Formula & Space group & Case & Theory & Remark & Mean electron effective mass [electron masses] \\
\hline
orthorhombic N$_{2}$O & No. 62 & at 6 GPa & GLLB-SC & doubtful & 3.58 \\
cubic CaF$_{2}$ & No. 225 & - & GGA-PBEsol & - & 0.55 \\
rhombohedral TlInF$_{6}$ & No. 148 & using the TlGaF$_{6}$ cell parameters & HSE & - & 0.52 \\
monoclinic C$_{2}$H$_{6}$Hg$_{2}$O$_{6}$S$_{2}$ & No. 15 & at 1.5 GPa & LDA & - & 0.59 \\
higher manganese silicide Mn$_{4}$Si$_{7}$ & - & - & LAK & - & 1.81 \\
rhombohedral In$_{6}$WO$_{12}$ & No. 148 & +2.4% isotropic strain within the (10$\bar{1}$0) plane & GGA-PBEsol & - & 0.23 \\
triclinic C$_{18}$H$_{8}$B$_{2}$N$_{4}$O$_{4}$ & No. 2 & at 2 GPa & HSEsol & - & 2.01 \\
MgVO3 & Cmcm & +2.4% biaxial strain in the (100) plane & GGA-PBEsol & - & 2.17 \\
NaScAg2Cl6 & R3 & at 3 GPa & HSE & doubtful & 2.47 \\
C7H16F3NO3S & P-1 & at 0.5 GPa & rVV10 & doubtful: the cell isn't fully relaxed & 1.20 \\
K2NiF4-type Ba$_{2}$ZrO$_{4}$ & - & shear strain of +3% between the [001] and [100] directions & GLLB-SC & doubtful & 0.63 \\
monoclinic C$_{14}$H$_{24}$Si$_{2}$ & No. 12 & - & r2SCAN+D3(BJ)-ATM+SOC & doubtful & 2.41 \\